At the HSE06 level, the zinc-zinc pair (Zn_Al–Zn_Al) in 2H-aluminum nitride (charge +1, spin 3/2, about Cs symmetry, nucleus: Al with 4 N at 1.88 to 1.89 Å, 3.73 Å from the atom with the most spin, mean of 2 alike) (remark: rough, as it's sensitive to the k-mesh; the isotropic part lacks core polarization) shows a smallest-magnitude principal value of the ²⁷Al hyperfine tensor of -5.26 MHz, an aluminum-27 A-tensor principal value ranked second by magnitude of -7.14 MHz and a largest-magnitude principal component of A(²⁷Al) of -7.25 MHz.
At the HSE06 level, Ga on Al's site next to Hf on Al's site in alpha-Al2O3 (R-3c) (charge 0, spin 1/2, about C3 symmetry, nucleus: Al with 6 O at 1.84 to 1.99 Å, 3.37 Å from the atom with the most spin, mean of 3 alike) (remark: this charge is never the stable one; the isotropic part lacks core polarization) shows a smallest-magnitude principal value of the ²⁷Al hyperfine tensor of 3.59 MHz, an aluminum-27 A-tensor principal value ranked second by magnitude of 3.73 MHz and a largest-magnitude principal component of A(²⁷Al) of 5.02 MHz.